DFT results

Calculations on Ge migration by the interstitial mechanism in GaN (wurtzite, charge +2) with HSE06 hybrid DFT (remark: this method missed its lab check) yield an E_mig (within the (0 0 1) plane) of 0.85 eV.
Calculations on migration of the calcium interstitial in orthorhombic disilicon dinitride oxide (No. 36) (orthorhombic, q=+2) with r2SCAN meta-GGA yield a migration barrier E_m in the [0 0 1] direction of 1.03 eV.
Calculations on migration of the cobalt interstitial in silicon carbide (3C, q=+1, unpaired electrons: 2) with HSE06 hybrid DFT (remark: this method missed its lab check) yield a three-dimensional diffusion barrier of 2.18 eV.
Calculations on Mg migration by the interstitial mechanism in Al2O3 (θ-phase, charge +2) with RPA+ on HSE06's orbitals (remark: this method missed its lab check) yield an activation energy for migration along [0 1 0] of 0.54 eV.
With r2SCAN meta-GGA, we obtain for migration of the iron interstitial in zinc telluride (q=+1, unpaired electrons: 3) (remark: The search reached its limit of time before it had tried every likely hop, so a lower path is likelier than usual) a three-dimensional migration energy of 0.29 eV.
With RPA+ on r²SCAN's orbitals, we obtain for migration of the phosphorus interstitial in silicon nitride (β-phase, q=-1) (remark: this method missed its lab check) an activation energy for migration along [0 0 1] of 0.64 eV.
Calculations on migration of the carbon interstitial in InGaAs₂ (indium gallium arsenide) (ordered zinc-blende, q=+2) with r2SCAN meta-GGA yield an E_mig (within the (0 0 1) plane) of 0.94 eV.
Calculations on Mn migration by the interstitial mechanism in Ge (Fd-3m) (diamond-cubic, charge +1, unpaired electrons: 4) with r2SCAN meta-GGA (remark: At the lowest form or the saddle a carrier is only weakly bound, and spreads over much of the supercell) yield a three-dimensional migration energy of 0.23 eV.